First-principles data

CHCHCHCHCCH₂C adsorbed on the Ir(100) surface | rev-vdW-DF2 (remark: this method missed its lab check) | E_f (vs. CH₄(g), H₂(g)): 5.07 eV
GaN capped with SiO₂ on its polar surfaces, N atom (bonded to 3 Ga at 1.93 to 1.98 Å and 1 Ge at 1.99 Å; bonded to the added Ge; 1.4 Å into the GaN from the interface at the Ga face (0001) of GaN) at a Ga dangling bond (backed by three N) with Ge in place of the Ga (charge 0; 0.4 Å into the GaN from the interface at the Ga face (0001) of GaN) in a stack | HSE06 hybrid DFT (remark: one small model of the interface) | IAO atomic charge of nitrogen in the electronic ground state: -0.85 e
amorphous SiO₂ capped with amorphous Al₂O₃, Al atom (bonded to 1 H at 1.68 Å and 4 O at 1.78 to 1.96 Å; bonded to the added H; 1.6 Å into the amorphous Al2O3 from the interface) at interstitial H (charge -1; 2.2 Å into the amorphous Al2O3 from the interface) in a stack | r²SCAN ΔSCF on HSE06 geometries (remark: atoms' shifts narrowly missed their lab check; one small model of the interface; includes a wider rearrangement of the stack; the frozen core made Al's shifts 12% off in test molecules) | E_B(Al 2p, with defect) − E_B(Al 2p, same atom without defect): -0.79 eV
adsorbate-free Co (0001) facet, surface Co atom (bonded to 9 Co, and to N of the adsorbate; 0.2 Å above the adsorbate-free surface's top heavy atom) beside intact adsorbed BuNH2, coverage 1.19 per nm² | PBEsol ΔSCF on r²SCAN+rVV10 geometries (remark: its lab check passed, but had no case like this; its calibration, in a metal, may not carry over; about the mean of a spin-split line) | Co 2p3/2 binding energy (referenced to the Fermi level, calibrated to one measured line): 778.25 eV
bare tetragonal W₂N(001), of the β-Mo₂N type, ordered monolayer of the thiol C4H10S (R-SH → RS* + ½ H2, R = butyl), 3.64 molecules per nm², 2 per cell | rev-vdW-DF2 (remark: this kind of calculation missed its lab check) | d_SAM (top uncoated-surface atom to top adsorbate atom, excl. H): 5.1 Å
aqueous oxidation of the Si-P bond of SiH2(OH)-PH2 (a cluster model of phosphorus-doped silicon) by peracetic acid, 3 further explicit waters, etchant at 1 mol/L, a second alternative to the lowest path found, multistep oxidation | LC-ωPBE-D3(BJ)/SMD//B3LYP-D4 (remark: this method missed its lab check) | effective activation Gibbs energy at 25 °C (maximum rise above the lowest preceding minimum, reactants included): 116.5 kJ mol⁻¹
wurtzite AlN (P63mc), interstitial Co, charge +1, 2 unpaired electrons, no free-carrier scattering, 1e20 defects/cm³, 300 K, relaxation-time approximation | PBEsol (partly with r²SCAN force constants) + T-matrix and Boltzmann transport (remark: the same calculation in r2SCAN missed its lab check on dopants that give free carriers; the defect's scattering is probably a little low; leaves out scattering by the defect's spin or reorientation) | cut-off frequency below which phonon modes account for 50% of the lattice heat conduction: 3.4 THz | mean free path below which phonons carry 50% of the heat: 260 nm
polar orthorhombic (Pca21) HfO2 with Eu on 12.5% of the cation sites and compensating vacancies on 3.12% of the O sites, stress-free, one quasi-random Hf28Eu4O62 cell, uniform polarization reversal with oxygen crossing the cation planes, through Pbcm | r2SCAN meta-GGA (remark: not checked against measurements) | energy barrier for polarization reversal: 186.2 meV per formula unit | relative energy of the reversed state (initial state = 0, dopants not redistributed): 28.0 meV per formula unit | P_sp (half the switching charge along c): 69.8 μC cm⁻²
interstitial Cs in porous organosilicate glass (SiCOH) (methyl:Si ratio 2:3), Fermi level at mid-gap | r²SCAN+rVV10 on r²SCAN geometries (remark: not checked against measurements; the glass is a bond-switching model) | stable charge state q: 1 e
C (Fd-3m), W_C center, charge +1, spin 1/2, about D2d symmetry, nucleus: C with 4 C at 1.52 to 1.54 Å, 5.06 Å from the atom with the most spin, mean of 8 alike | HSE06 hybrid DFT | ¹³C Fermi contact term a: 1.35 MHz | b(¹³C) (where A∥ = a + 2b): 0.17 MHz | Voronoi atomic spin population ρ: 0.001 electrons
the reactant complex of the gas-phase protolysis Ta(CH3)3Cl2 + HCOOH → Ta(HCOO)(CH3)2Cl2 + CH4, singlet | ωB97X-D3(BJ) | Ta–C separation for the bond that undergoes scission in the reaction: 2.16 Å | bond order (Mayer) of the Ta–C bond broken on going from reactants to products: 1.10 | H–O separation for the bond that undergoes scission in the reaction: 0.99 Å | bond order (Mayer) of the H–O bond broken on going from reactants to products: 0.89 | distance between the Ta and O atoms that become bonded in the reaction: 2.48 Å | Mayer bond index of the Ta-O bond that the reaction creates: 0.22
a 4-atom Sb cluster on α-cristobalite SiO2(101) with 2.4 OSiMe3 and 2.4 OH per nm², lowest form found, unreacted with the surface | rev-vdW-DF2 (remark: the same calculation in r2SCAN+rVV10 missed its lab check; may include a change of the surface itself) | cohesive energy per atom of the adsorbed cluster, including its bonding to the surface, vs. free atoms (positive = bound): 2.52 eV
a single Ni adatom on Pt(100) | transition-state theory on r²SCAN+rVV10 (remark: this method missed its lab check on barriers; the prefactor is assumed, and may be tenfold off) | site-exchange rate per path with a top-layer atom, 25 °C: 22 s⁻¹ | site-exchange rate per path with a top-layer atom, 100 °C: 4100 s⁻¹ | site-exchange rate per path with a top-layer atom, 250 °C: 1.5e+06 s⁻¹ | site-exchange rate per path with a top-layer atom, 400 °C: 4.1e+07 s⁻¹
an extra Ga atom in densified amorphous SiO2, charge +1, Fermi level at mid-gap, mean over cells' lowest sites | HSE06 on r²SCAN geometries (remark: not checked against measurements; the glass is a bond-switching model) | dissolution energy with respect to a free Ga atom: -1.89 eV
gas-phase reaction Hf(CH3)2Cp2 + SiH3OSiOSiH3 → Hf(Si(CH3)(OSiH3)2)(CH3)Cp2, second reactant: a molecular model of a twofold Si, which is a silylene; surface modeled: silica | transition-state theory with Eckart tunneling on ωB97M-V//ωB97X-D3(BJ) (remark: not checked against measurements; overstated, as the saddle lies below the reactants) | base-10 logarithm of the limiting high-pressure rate constant k_∞ in cm³ molecule⁻¹ s⁻¹ at 100 °C: -14.6 | base-10 logarithm of the limiting high-pressure rate constant k_∞ in cm³ molecule⁻¹ s⁻¹ at 200 °C: -15.0 | base-10 logarithm of the limiting high-pressure rate constant k_∞ in cm³ molecule⁻¹ s⁻¹ at 300 °C: -15.2 | base-10 logarithm of the limiting high-pressure rate constant k_∞ in cm³ molecule⁻¹ s⁻¹ at 400 °C: -15.4
a-InGaZnO (In:Ga:Zn = 1:1:4), O atom (bonded to 1 Ga and 2 Zn; 3.26 Å from the defect) at interstitial H (charge -1; as a hydroxyl; nearest metals Ga at 2.5 Å, Zn at 2.6 Å, Zn at 2.6 Å, Zn at 2.9 Å and Ga at 2.9 Å) | r2SCAN meta-GGA (remark: not checked against measurements; a learned potential made the glass; it may ionize in a larger cell; metals trap two of the electrons, and in HSE06 such forms are almost never as stable as charge +1; without the cell's charged background, about 0.2 eV higher per unit of positive charge; with the core hole its sign may differ) | O 1s XPS binding energy shift (initial-state approximation) referenced to the mean of all O sites in the defect-free film: -0.25 eV | O 1s binding energy shift in the initial-state approximation, relative to the same atom without the defect: -0.01 eV
InAl3P4 (P-43m), Cr on Al's site, an ordered alloy | r²SCAN with HSE06 band edges (remark: this method missed its lab check) | maximum stable charge state: 1 e
cubic Y2O3 (Ia-3), Al on Y's site next to interstitial H, charge 0, spin 1/2, on the Y site with 6 O at a mean 2.28 Å, about C1 symmetry, nucleus: O with 4 Y at 2.23 to 2.31 Å and 1 H at 2.49 Å, 2.49 Å from the atom with the most spin | PBEsol on HSE06 geometries (remark: this charge is never the stable one) | isotropic hyperfine parameter a for ¹⁷O: -8.38 MHz | anisotropic part b of the ¹⁷O hyperfine interaction (A∥ = a_iso + 2b): -6.50 MHz | ¹⁷O nuclear quadrupole coupling e²Qq/h: -0.57 MHz | Voronoi atomic spin population ρ: 0.040 electrons
a single Rh adatom on monolayer 1T-ZrS2 | r²SCAN+rVV10 (remark: this method missed its lab check on metal adatoms) | adsorption energy relative to the free atom (negative = bound): -4.526 eV
nickel substituted on the Al sublattice at the symmetric (112)[1-10] tilt grain boundary in θ-CuAl₂, 1.21 solute atoms per nm² | r2SCAN meta-GGA (remark: not checked against measurements; may include another fault beside the boundary; a lower structure may exist) | E_seg (best site, relative to the matching site in bulk CuAl₂, negative if bound): -1.05 eV
β-ZrF₄ (-111) surface, ligand transfer F* + TiCl4 → Cl* + TiFCl3, which hands Cl to a top Zr atom (originally bonded to 6 F), 1.80 nm² cell | ωB97M-V//r²SCAN+rVV10 (remark: r2SCAN+rVV10 missed its lab check on barriers; a higher saddle may lie on the way) | activation energy E_a, referenced to the adsorbed state: 0.27 eV | TS energy relative to separated reactants: -0.27 eV | reverse reaction barrier with the products still adsorbed: 0.40 eV | effective barrier including desorption, defined as the largest rise from any state to a later state: 0.73 eV
Si₂Cl₆* → SiCl₂SiCl₃* + Cl* on the Si-terminated CoSi₂(111) surface with 5.4 CH₂CHCH₂/nm² preadsorbed, 1.12 nm² cell | harmonic transition-state theory on optB88-vdW//rev-vdW-DF2 (remark: the same calculation in rev-vdW-DF2 missed its lab check on clean surfaces' barriers; the barrier may be too high, as the path starts above the reactants' lowest state; the surface itself rearranges; the layer rearranges into a higher form than its reference, and a lower one may exist; the barrier may be too low, as DFT didn't follow the whole path; may be too fast, as any rise to the separated fragments isn't counted) | log10 of the probability of reaction per impinging gas molecule at 300 °C, provided the layer does not block it: -7.9
gas-phase dissociation CrO2(OH)(OtBu)⁺ → CrO2(OH)⁺ + OtBu | ωB97M-V//ωB97X-D3(BJ) (remark: not checked against measurements; the double hybrid and the other functionals disagree; the ion is at best metastable) | energy change on dissociation at 0 K: 3.64 eV
CH₃CHI/Ru(0001) precovered with p-cymene at a density of 0.6 nm⁻², 1.59 nm² cell, cymene: p-cymene | rev-vdW-DF2 | minimum bond length from adsorbed-species hydrogen to surface ruthenium: 1.96 Å | minimum bond length from adsorbed-species iodine to surface ruthenium: 2.73 Å | longest carbon-hydrogen bond length in the adsorbate: 1.22 Å | r(C–C) within the adsorbate: 1.44 Å | intramolecular C–I bond length of the adsorbed species: 2.15 Å
SiO₂ on Si₀.₅Ge₀.₅(001) biaxially strained to the Si lattice constant, Si atom (bonded to 1 H at 1.62 Å, 2 Si at 2.33 to 2.34 Å and 2 Ge at 2.37 to 2.58 Å; bonded to the added H; 8.9 Å into the Si0.5Ge0.5 from the interface) at interstitial H (charge -1; 7.9 Å into the Si0.5Ge0.5 from the interface) in a stack | PBEsol ΔSCF on HSE06 geometries (remark: atoms' shifts narrowly missed their lab check; one small model of the interface; the alloy is an ordered stand-in; the frozen core made Si's shifts 12% too large in test molecules) | ΔE_B(Si 2p) with respect to the mean E_B inside the Si₀.₅Ge₀.₅ without the defect: -0.41 eV | initial-state component of the Si 2p binding-energy shift, referenced to the average peak position inside the pristine Si₀.₅Ge₀.₅: -0.46 eV | core-hole screening term in the silicon 2p photoemission shift from the mean line inside the Si₀.₅Ge₀.₅ before the defect is introduced: 0.05 eV
the reaction CHOH* → CH* + OH* on Al/Cu-terminated η2-CuAl(001) (axes b < c < a) | RPBE//rev-vdW-DF2 (remark: not checked against measurements) | energy change of the surface reaction, each species adsorbed on its own: -1.45 eV
W2C (P-31m), Pd migration by the vacancy mechanism, on W's site, paired with a vacancy of W | optB86b-vdW on r²SCAN geometries (remark: the same calculation in r2SCAN missed its lab check) | extrinsic diffusion activation energy (fixed vacancy concentration): 2.67 eV
ferroelectric orthorhombic HfO₂, Oᵢ–Ti_Hf center, charge +2, at a 3-fold site of O, C1 symmetry | PBEsol at r²SCAN's lattice | shortest O–O bond length at the defect: 1.445 Å | O–O distance, 2nd shortest at the defect: 1.471 Å
a-InGaZnO (In:Ga:Zn = 3:1:2), O atom (bonded to 3 In and 1 Zn; 3.79 Å from the defect) at interstitial H (charge -1; as a hydroxyl; nearest metals Ga at 2.3 Å, In at 2.6 Å, In at 2.8 Å, In at 2.8 Å and Ga at 3.0 Å) | r2SCAN meta-GGA (remark: such values missed their lab check; a learned potential made the glass; it may ionize in a larger cell; metals trap two of the electrons, and in HSE06 such forms are almost never as stable as charge +1) | nuclear quadrupole coupling constant C_Q of ¹⁷O: -2.64 MHz | quadrupolar asymmetry: 0.87
bare monoclinic-phase ZrO₂ (-111) substrate, P atom (in Cl2P; bonded to 2 Cl, and to O of the surface) of reacted PCl3 (split into Cl2P (on O and Zr) and Cl (on Zr)), coverage 0.75 per nm² | HSE06 ΔSCF on r²SCAN+rVV10 geometries (remark: not checked against measurements; other products may be lower) | XPS chemical shift of P 2p3/2 vs. P bonded to 3 Cl in PCl₃(g): -1.32 eV
zinc-blende GaP (F-43m), Zn on Ga's site next to a vacancy of P, charge +1, spin 1/2, about C3v symmetry, nucleus: Ga with 3 P at 2.32 Å, with the most spin, mean of 3 alike | PBEsol on HSE06 geometries (remark: this charge is never the stable one) | Voronoi atomic spin population ρ: 0.192 electrons
α-Al₂O₃(0001) bearing 15.3 bridging OH per nm² (hydroxylated), reaction O-H* + PCl3 → O-PCl2* + HCl (first ligand exchange), 1.37 nm² cell | HSE06-D3(BJ)//r²SCAN+rVV10 (remark: not checked against measurements) | adsorption energy E_ads of the reactant (negative = exothermic): -0.69 eV | reaction energy from separated reactants to separated products: -0.60 eV | ΔE_rxn (separated reactants → separated products, best site found): -0.74 eV | pre-desorption reaction energy E_rxn (vs. separated reactants): -1.23 eV | volatile by-product desorption energy: 0.64 eV